Computed values

Zr6CN5 in C2/m, +1% uniaxial strain along [010]
functional: r²SCAN
calculated band gap: 0.0 eV

As1 Sb1 Sc2 in Fd-3m
functional: AM05
calculated band gap: 0.0 eV

Co1 Mg1 Rh1 Zr1 in P-42m, fixed MgZrRuRh cell
functional: GGA-PBEsol
calculated band gap: 0.0 eV

Au2 Co1 In1 Pd1 in P3m1, +2% uniaxial strain parallel to [0001]
functional: HISS
calculated band gap: 0.0 eV

SnO2 (tin dioxide) in P6222
functional: evGW0@r²SCAN
calculated band gap: 4.9 eV
experiment: SnO2 (P42/mnm): band gap 3.54 eV

Co4 Pd1 Pt3 in P4mm
functional: PBEsol+DMFT
calculated band gap: 0.0 eV

PdS (palladium sulfide) in P63/mmc, (0001) biaxial strain, ε = -1%
functional: GGA-PBEsol
calculated band gap: 0.0 eV
experiment: unstrained PdS (P42/m): band gap 1.6 eV

Ag1 Ca2 Pd2 in C2/c
functional: PBEsol+SOC
calculated band gap: 0.0 eV

Ga2 Ge1 Si1 V12 in Fm-3
functional: GGA-PBEsol
calculated band gap: 0.0 eV

As1 Cs2 P1 Pb2 in R3m
functional: r²SCAN50
calculated band gap: 2.0 eV

Au1 Cd2 Ga1 S4 in I-42m
functional: SCAN0
calculated band gap: 2.2 eV

C3H3BrN2S3 in P21/m
functional: DFT-LDA
calculated band gap: 1.5 eV